Calculated properties

Within rev-vdW-DF2, an interstitial B atom beneath the Cu(111) surface (2.0 boron atoms per nm², in the most stable of the sites lying up to 2.15 Å under the surface) is found to have a frozen-host frequency of the lowest-lying of the three vibrational modes of the boron atom of 452 cm^-1, a B vibrational frequency (second highest of three modes, frozen lattice) of 474 cm^-1 and a highest of the three B normal-mode frequencies in a rigid host of 597 cm^-1.